r2SCAN + transition-state theory with a kT/h prefactor run on O vacancy in the vicinity of the a-InGaZn4O7/a-Al2O3 interface, 0.2 Å into the amorphous Al2O3 from interface 1, total charge 0, reaction: the O vacancy + H2 → 2 H on its cations (remark: one path at one site in one model; not checked against measurements) finished: lg(k_f/s⁻¹), ZPE-corrected, at 125 °C = 6.2, lg(k_f/s⁻¹), ZPE-corrected, at 400 °C = 9.1, log10 of the backward rate constant in s⁻¹, including ZPE correction, at 125 °C = -4.6, log10 of the backward rate constant in s⁻¹, including ZPE correction, at 400 °C = 2.8